Na2InGaS4 (Amm2) was studied in HSE06, where its cell volume per atom equals 24.9 Å^3/atom.

ZrTeSe4 (C2/m) (biaxially strained by -1.5% in the (100) plane) was studied in PET-OMat-S+D3(BJ) (machine-learned potential), where its cell volume per atom equals 25.4 Å^3/atom.

Within PBEsol, CuAg2PO4 (P1) (uniaxial [001] strain of +1.6%) is found to have a cell volume per atom of 12.5 Å^3/atom.

Al2Fe5Cr (I4/mmm) (uniaxial [001] strain of +2.4%) was studied in PBEsol, where its cell volume per atom equals 11.0 Å^3/atom.

Within r2SCAN, Mn3GeTe4 (I-42m) (remark: not the ground state) is found to have a cell volume per atom of 33.3 Å^3/atom.

Within MACE-MPA-0 (machine-learned potential), ScLuC3N6 (R3) is found to have a cell volume per atom of 14.7 Å^3/atom.

VSi2C3 (P3m1) (at a pressure of 6 GPa) was studied in PBEsol, where its cell volume per atom equals 10.4 Å^3/atom.

W3FeS4 (P-1) was studied in PBEsol, where its cell volume per atom equals 16.1 Å^3/atom.